Calculated properties

the reaction Rh(acac)(cod)* → Rh(cod)* + acac* on Rh(111) precovered with 23.5 B per nm², 1.57 nm² cell, acac: acetylacetonate, cod: 1,5-cyclooctadiene / rev-vdW-DF2 (remark: this method missed its lab check on clean surfaces' barriers; the surface itself rearranges; an adsorbed state may be short-lived; the layer has a lower arrangement that the search missed; the barrier may be far too high, as the path may not begin at the reactant's lowest pose; the saddle has no imaginary mode on a rigid slab; the search may have missed a lower arrangement of the layer; DFT didn't follow the whole path; the saddle is mainly another motion than the bond's breaking) / activation barrier from the adsorbed reactant: 0.47 eV
P21/c-phase Hf<sub>0.5</sub>Zr<sub>0.5</sub>O<sub>2</sub> doped with calcium (3.12% of cations), with oxygen vacancies on 1.56% of oxygen sites for charge compensation and on another 1.56% without compensation, fully relaxed Zr<sub>16</sub>Hf<sub>15</sub>CaO<sub>62</sub> supercell, one special quasi-random structure / r2SCAN+rVV10 / mean Born effective charge of Ca: 2.65 e / mean Born effective charge of Hf: 5.17 e / mean Born effective charge of Zr: 5.10 e / mean Born effective charge of O: -2.61 e
amorphous InZnO_x (In/Zn = 1/2), O atom (bonded to 3 In; to 2 In and 1 Zn without the defect; 3.83 Å from the defect) at interstitial H (charge -1; as a hydroxyl; nearest metals Zn at 2.4 Å, Zn at 2.4 Å, In at 2.6 Å, In at 2.7 Å and Zn at 2.7 Å) / DFT-r2SCAN (remark: not checked against measurements; a learned potential made the glass; it may ionize in a larger cell; metals trap two of the electrons, and in HSE06 such forms are almost never as stable as charge +1; includes a lasting rearrangement of the glass; without the cell's charged background, about 0.2 eV higher per unit of positive charge; with the core hole its sign may differ) / initial-state O 1s binding-energy shift (relative to its element's mean in the defect-free film): -0.49 eV / initial-state O 1s binding-energy shift (relative to the same atom without the defect): -0.70 eV
CH<sub>3</sub> on Ru/Si-terminated CsCl-type RuSi(110) precovered with 7.2 Cl atoms per square nanometre, periodic surface cell of 0.97 square nanometres / rev-vdW-DF2 (remark: the surface itself rearranges; the layer rearranges into a higher form than its reference, and a lower one may exist) / net Bader charge on the adsorbate: -0.58 e / work function change on adsorption: -0.04 eV / highest harmonic wavenumber of the adsorbate: 3034 cm-1
the aqueous cleavage of the Al-N bond of AlCl2(H2O)-NHAl(OH)2(H2O) (a cluster model of AlN) by acid hydrolysis with H3O⁺, 3 further explicit waters, etchant at 1 mol/L, hydrolysis / r2SCAN-D4/SMD//B3LYP-D4 (remark: this method missed its lab check; includes the metal's uptake of water; the metal may hold too few waters; forms with a further bridge, which can be much lower, were left out) / Gibbs energy of the reactant complex relative to the separated reactants (25 °C): -21.5 kJ/mol / Gibbs energy of the transition state relative to the separated reactants (Al-N breaks, 25 °C): 24.0 kJ/mol / Gibbs energy of the product complex relative to the separated reactants (25 °C): -89.8 kJ/mol
adsorbate-free W(110), surface W atom (bonded to 10 W, and to N of the adsorbate; 0.1 Å above the adsorbate-free surface's top heavy atom; one of 3 alike) beside intact adsorbed benzotriazole, 0.88 nm⁻² coverage / PBEsol ΔSCF on r2SCAN+rVV10 geometries (remark: its lab check passed, but had no case like this) / core-level W 4f7/2 binding energy (from the Fermi level, calibrated to one measured line): 31.34 eV / core-level W 4f7/2 binding-energy shift (relative to the substrate's own line): -0.05 eV
amorphous In-Ga oxide (In:Ga = 1:2), O atom (bonded to 1 In and 3 Ga; 3.84 Å from the defect) at an O vacancy holding one H (charge +1; as H on metal; the missing O was bonded to 3 In and 1 Ga; nearest metals Ga at 1.9 Å, In at 2.1 Å, In at 2.3 Å, In at 2.7 Å and In at 3.6 Å) / HSE06 on r2SCAN geometries (remark: such values missed their lab check; a learned potential made the glass) / quadrupole coupling C_Q of ¹⁷O: -2.77 MHz
SiO2 on Si0.5Ge0.5(001) strained to Si, Si dangling bond (backed by two Si and one Ge, a centre of the Pb family) near the interface, 0.9 Å into the Si0.5Ge0.5 from interface 1, total charge 0, reaction: Si-Cl + H2O → Si-OH + HCl / HISS + transition-state theory with a kT/h prefactor (remark: one path at one site in one model; not checked against measurements) / log10 of the zero-point-corrected forward rate per second (at 125 °C): 4.3 / log10 of the zero-point-corrected forward rate per second (at 400 °C): 8.1 / log10 of the zero-point-corrected reverse rate per second (at 125 °C): 8.5 / log10 of the zero-point-corrected reverse rate per second (at 400 °C): 10.5
cubic ceria, scandium dopant on a cerium site, net magnetization 1 μB (q = 0), 0 μB (q = -1) / DD-r2SCAN (remark: from an extrapolated curve; such barriers missed their lab check, and real ones can be far lower) / classical capture barrier from the configuration-coordinate curves (electron capture at charge 0): 0.28 eV / Marcus capture barrier (electron capture at charge 0): 0.49 eV / classical capture barrier from the configuration-coordinate curves (hole capture at charge -1): 0.00 eV / Marcus capture barrier (hole capture at charge -1): 0.02 eV
the reaction AlI3* → AlI2* + I* on Al-terminated Al3Ta(110) precovered with 3.6 N(CH3)2 per nm², 1.4 nm² cell / optB88-vdW//rev-vdW-DF2 (remark: the same calculation in rev-vdW-DF2 missed its lab check on clean surfaces' barriers; the layer rearranges into a higher form than its reference, and a lower one may exist; it may split as it lands; no saddle, and the path may rise further) / energy of the proposed path's top above the adsorbed reactant: 0.88 eV
TaSi<sub>2</sub> (tantalum disilicide) (#180), substrate-free layer, 0.37 nm thick, parallel to the (10-10) plane, atomic layers: 5, termination: Si on both faces, as-cut spacing to next Si layer: 0.66 Å / PBEsol on rescaled r2SCAN geometries (remark: not checked against measurements) / excess energy over the bulk crystal (0 K, surplus atoms referred to diamond Si): 0.888 eV/atom / excess energy per nominal surface area (0 K, surplus atoms referred to diamond Si): 1.82 J/m²
β-phase Si<sub>3</sub>N<sub>4</sub> (0001) surface with areal densities of 6.0 NH<sub>2</sub>/nm² and 6.0 NH/nm², band of the N-H stretch of hydrogen-bonded NH bonded to two Si (the lower in wavenumber of 2 such; one mode per cell) at the reacting site before the step N-H* + N-Hf(NH2)3* → (N)2Hf(NH2)2* + NH3 (earlier: HfCl4 binds at N-H and loses Cl as HCl, then NH3 replaces the grafted group's Cl with NH2, releasing HCl (three times)), slab model with a cell area of 1.5 nm² / r2SCAN+rVV10 (remark: not checked against measurements) / infrared intensity (per cell, field normal to the surface): 41 km/mol
amorphous GaZnO_x (Ga/Zn = 2/1), O atom (bonded to 2 Ga and 1 Zn; 3.45 Å from the defect) at an O vacancy with one H 3.4 Å away (charge +1; as H on metal; the missing O was bonded to 2 Ga and 1 Zn; the metals nearest to the vacant site are Ga at 1.7 Å, Ga at 2.0 Å, Zn at 2.1 Å, Ga at 3.3 Å and Zn at 3.4 Å) / HSE06 on r2SCAN geometries (remark: such values missed their lab check; a learned potential made the glass) / quadrupole coupling C_Q of ¹⁷O: 4.87 MHz
gas-phase reaction MoCl5(AsH3) → MoCl5 + AsH3 / a collision-limit estimate on r2SCAN-D4//PBE0-D3(BJ) (remark: not checked against measurements; at the collision or kT/h limit) / log10 of an upper bound on the high-pressure rate constant in s⁻¹ (200 °C): 13.0
Si<sub>30</sub>C<sub>10</sub>O<sub>55</sub>H<sub>30</sub> supercell representing OSG (SiCOH) with 1 terminal methyl per 3 Si, reaction Si-CH3 + CH3OH → Si-OCH3 + CH4 of one molecule with one Si-CH3 bond, single site chosen for a low-energy transition state: bond length 1.84 Å, Si under attack with 3 O and 1 C neighbors, departing C with 3 H and 1 Si neighbors and angles to the bond of 110°, 111° and 112° / r2SCAN on r2SCAN+rVV10 geometries (remark: barely checked against measurements; the glass is a bond-switching model; probably about 0.2 eV too low, to judge by coupled cluster on molecules) / transition-state energy (relative to the free gas and the empty glass): 1.55 eV / activation barrier (from the molecule's lowest state beside the bond): 1.79 eV
planar-constrained hexagonal h-AlN doped with Zr on 6.25% of cation sites and charge-balanced by 2.08% cation vacancies, epitaxial constraint: wurtzite-phase (0001), biaxial strain +3%, single quasirandom configuration, Al<sub>44</sub>Zr<sub>3</sub>N<sub>48</sub> / DFT (LDA) (remark: not checked against measurements) / energy relative to the wurtzite film: 108.6 meV per formula unit
amorphous oxide with a metal composition of In:Ga:Zn = 1:3:6, Zn atom (bonded to 4 O; 2.94 Å from the defect) at an O vacancy with one H 2.9 Å away (charge -1; as H on metal; the missing O was bonded to 1 Ga and 3 Zn; the metals nearest to the vacant site are Zn at 1.7 Å, Ga at 1.7 Å, Zn at 1.7 Å, Zn at 2.6 Å and Zn at 2.9 Å) / DFT-r2SCAN (remark: not checked against measurements; a learned potential made the glass; metals trap two of the electrons, and in HSE06 such forms are almost never as stable as charge +1; without the cell's charged background, about 0.2 eV higher per unit of positive charge; with the core hole its sign may differ) / initial-state Zn 1s binding-energy shift (relative to its element's mean in the defect-free film): -0.10 eV / initial-state Zn 1s binding-energy shift (relative to the same atom without the defect): -0.03 eV
HfO<sub>2</sub>:(Y,Nb) in the polar Pca2₁ phase, on 6.25% and 6.25% of cation sites respectively, film constrained in plane to the (001) net of the polar phase, biaxially strained by +2%, own lowest-energy orientation, alloy modeled by one Hf<sub>28</sub>Y<sub>2</sub>Nb<sub>2</sub>O<sub>64</sub> SQS / r2SCAN+rVV10 / volume per cation site: 34.09 Å³ / mean in-plane stress (positive if tensile): 6.3 GPa
initially bare anatase TiO2(001), after replacing 10.9 O per nm² by 2 F each, reaction O(surface) + 2 HF(g) → 2 F(surface) + H2O(g), 1.28 nm² cell / r2SCAN+rVV10 (remark: not checked against measurements; a rebuilt layer, which a real surface needn't reach; the starting surface has a lower form) / mean reaction energy (from zero up to this coverage): -1.54 eV / mean reaction energy (from 7.0 per nm² up to this coverage): -0.81 eV
a single Pd adatom at a B step (with a triangular microfacet) of Ir(111) / RPBE / energy at the step's foot relative to the terrace: -0.522 eV
wurtzite-structure GaN with 16.7% of its cation sites occupied by Sb, fully relaxed Ga<sub>40</sub>Sb<sub>8</sub>N<sub>48</sub> supercell, one special quasi-random structure / DFT-PBEsol (remark: the same calculation in HSE06 missed its lab check) / computed band gap (counting any defect levels): 0.35 eV
V<sub>2</sub>AlC (vanadium aluminum carbide) (#194), Zn<sub>i</sub> diffusion / DFT-r2SCAN (remark: not checked against measurements) / migration barrier (within the (001) plane): 0.48 eV / upper bound on the migration barrier (in all three dimensions): 6.91 eV / solution energy at the highest saddle (against bulk Zn): 3.29 eV
gaseous GeF2(NH2), name: amidodifluorogermanium / binary-encounter-Bethe (BEB) theory on G0W0 levels//ωB97X-D3(BJ) (remark: not checked against measurements) / total electron-impact ionization cross section at 10 eV: 0.0127 Å² / total electron-impact ionization cross section at 12 eV: 0.163 Å² / total electron-impact ionization cross section at 15 eV: 0.593 Å² / total electron-impact ionization cross section at 20 eV: 2.03 Å² / total electron-impact ionization cross section at 30 eV: 4.51 Å² / total electron-impact ionization cross section at 50 eV: 6.91 Å²
gas-phase dissociation Co(CO)2(NO)(SMe2)⁺ → Co(CO)2(SMe2) + NO⁺ / ωB97M-V//ωB97X-D3(BJ) (remark: not checked against measurements; spin-contaminated) / dissociation energy at 0 K: 4.32 eV